Computed values

Ruddlesden–Popper Ti₂Sr₃O₇ in I4/mmm, H_O (site 2 of 3), 1 in 14
functional: r²SCAN-L
remark: doubtful: the moment doesn't fit the electron count, so bands are partly filled on this k-mesh
total spin moment ms of the cell: 0.750 μ_B
highest spin magnetic moment among all atomic sites: 0.194 μ_B

Mg2Zn3Se5 in I-4m2
functional: r²SCAN
volume per atom: 24.1 Å3/atom

Zn₂CuBa in R3̄m, (112̄0) facet, 6.4 Å film
functional: HSE
calculated bandgap energy: 0.00 eV

PbZnF₆ in R3̄, (101̄0) facet, 7.6 Å film
functional: vdW-DF3-opt2
remark: doubtful: it includes the strain energy of another functional's geometry
surface energy: 0.68 J m⁻²

AlIn₂N₂As in P3m1, Si_As, 1 in 4
functional: GGA-PBEsol
density of states N(E) averaged over approximately EF ± 0.4 eV: 0.123 states/eV per atom

CuPt₈Y₃ in Cm, neutral Cu_Pt (site 1 of 4), 36-atom cell, from the pure elements
functional: GGA-PBEsol
formation energy: 0.52 eV

SnCd₂Si₂O₈ in C2/m, S_O (site 2 of 4), 1 in 16
functional: SevenNet-0 (machine-learned potential)
substitutional energy: 4.06 eV

Nb₂Y₂C₃ in P1̄, neutral v_C (next to 3 Nb and 3 Y), 35-atom cell
functional: r²SCAN
density of states N(E) averaged over approximately EF ± 0.4 eV: 0.469 states/eV per atom

In7GaP6Sb2 in Cm, Al substituting for In (site 4 of 5), 1 in 14
functional: HSE
remark: doubtful: it includes the strain energy of another functional's geometry
substitutional energy: -0.54 eV

SbVO₄ in I4₁md, neutral Va_O (next to 1 Sb and 2 V), 24-atom cell, from the pure elements
functional: r²SCAN+D3(BJ)-ATM
remark: doubtful: it includes the strain energy of another functional's geometry
formation energy: 4.11 eV

NiRuTa₂Si₂ in R3m, (112̄0) facet, 10.2 Å film
functional: HISS
electron affinity (EA): 4.26 eV

tetragonal germanium phosphide, neutral Hᵢ, 32-atom cell
functional: mBEEF
density of states N(E) averaged over approximately EF ± 0.4 eV: 0.237 states/eV per atom

Th₉Li₁₈As₁₆Se₂ in C2/m, close pair
functional: GGA-PBEsol
remark: doubtful
pair interaction energy (negative = attractive): 0.115 eV

In₂TeS₄ in I4/m
functional: PBEsol+D3(BJ)
remark: doubtful: it includes the strain energy of another functional's geometry
formation energy per atom: -0.46 eV per atom

CuRh₃ in I4/mmm, neutral v_Cu, 32-atom cell
functional: vdW-DF3-opt1
density of states N(E) averaged over approximately EF ± 0.4 eV: 1.244 states/eV per atom

ordered GaAs₀.₁₂₅Sb₀.₈₇₅ in Amm2, neutral As_Sb (site 3 of 4), 32-atom cell, from the pure elements
functional: r²SCAN
formation energy: -0.29 eV

ordered Mg₀.₅Zn₀.₅S in Pmc2₁
functional: sX-LDA
calculated bandgap energy: 3.42 eV

Cs3H2F in Immm
functional: HSE
calculated bandgap energy: 3.80 eV

TlNO2 in P3121
functional: HSE
calculated bandgap energy: 2.91 eV

GaIn₅Y₆ in Cmmm, (100) facet, 7.8 Å film
functional: GGA-PBEsol
density of states N(E) averaged over approximately EF ± 0.2 eV: 1.172 states/eV per atom

Ga₃AlHg₄Co₄Rh₄ in P4̄3m
functional: SOGGA
density of states N(E) averaged over approximately EF ± 0.4 eV: 0.894 states/eV per atom
spin polarisation near the Fermi level: -19.48 %
highest spin magnetic moment among all atomic sites: 0.259 μ_B

CuAg₄Mg₅ in P4/mmm, neutral v_Mg (site 1 of 3), 40-atom cell
functional: GGA-PBEsol
density of states N(E) averaged over approximately EF ± 0.4 eV: 0.303 states/eV per atom

Mg₃Ba in Fm3̄m, (110) facet, 5.5 Å film
functional: N12-SX
remark: doubtful: it includes the strain energy of another functional's geometry
surface energy: 0.55 J m⁻²

MgCdZnTe3 in Imm2, (010) surface, 8.9 Å film
functional: PET-OMAD-S+D3(BJ) (machine-learned potential)
surface energy: 0.51 J m⁻²

Nb₃ZrO₆ in R3̄, W_Nb, 1 in 12
functional: HSE
unit cell dimension a: 8.149 Å
c-axis length: 14.48 Å
avg. dopant–NN distance (5 neighbors): 2.123 Å
volumetric strain based on volume per atom: -0.356 %

Mo₇W₅ in C2/m, Mn_W (next to 6 Mo and 2 W), 1 in 15
functional: HSE
density of states N(E) averaged over approximately EF ± 0.4 eV: 0.399 states/eV per atom
spin polarisation near the Fermi level: 3.03 %
highest spin magnetic moment among all atomic sites: 3.954 μ_B

InCaSrN in Cmcm, (001) facet, 4.9 Å film
functional: HSE
E_vac − E_VBM: 2.75 eV

Ca₂BN₂F in Pnma, (001) facet, 9.9 Å film
functional: r²SCAN
mean nearest-neighbour (NN) spacing: 1.787 Å
slab thickness between the outermost nuclei: 10.95 Å
minimum distance between any two atoms: 1.326 Å

Fe₅B₂ in Cmmm
functional: GGA-PBEsol
remark: without LO-TO splitting
highest-frequency Γ mode without LO–TO splitting: 837 cm⁻¹

AlIn₄As₃Sb₂ in R3m, (112̄0) facet, 8.7 Å film
functional: GGA-PBEsol
surface energy: 0.44 J m⁻²

US₂O₉ in P1̄, P_O (site 1 of 9), 1 in 18
functional: r²SCAN0
remark: doubtful
calculated largest gap near EF: 3.297 eV

LiCN₄H₂O, B_C in a sheet, 1 in 4
functional: HISS
calculated largest gap near EF: 2.869 eV
calculated gap between the highest occupied and lowest unoccupied levels: 2.273 eV
total spin moment ms of the cell: 1 μ_B
highest spin magnetic moment among all atomic sites: 0.097 μ_B